{"compound": "LaYMg2", "space_group": "Fm-3m", "method": "r2SCAN meta-GGA", "wavelength of the dip in R(λ) [nm]": 480, "reflectivity at the dip wavelength [%]": 47}
{"compound": "Fe2TaIn", "space_group": "Fm-3m", "method": "r2SCAN meta-GGA", "wavelength of the dip in R(λ) [nm]": 510, "reflectivity at the dip wavelength [%]": 43}
{"compound": "Sc3IrZn", "space_group": "Cmcm", "method": "r2SCAN meta-GGA", "wavelength of the dip in R(λ) [nm]": 420, "reflectivity at the dip wavelength [%]": 34}
{"compound": "Ag9Al2Sn", "space_group": "P4/mmm", "method": "r2SCAN meta-GGA", "wavelength of the dip in R(λ) [nm]": 420, "reflectivity at the dip wavelength [%]": 56}
{"compound": "Ti2Ni2Pt2ZnAl", "space_group": "P-4m2", "method": "r2SCAN meta-GGA", "wavelength of the dip in R(λ) [nm]": 490, "reflectivity at the dip wavelength [%]": 45}
{"compound": "CuAu2Zn", "space_group": "I4/mmm", "method": "r2SCAN meta-GGA", "wavelength of the dip in R(λ) [nm]": 420, "reflectivity at the dip wavelength [%]": 42}
{"compound": "Y2Pd2In", "space_group": "Immm", "method": "r2SCAN meta-GGA", "wavelength of the dip in R(λ) [nm]": 400, "reflectivity at the dip wavelength [%]": 34}
{"compound": "ThReB4", "space_group": "Cmmm", "method": "r2SCAN meta-GGA", "wavelength of the dip in R(λ) [nm]": 570, "reflectivity at the dip wavelength [%]": 40}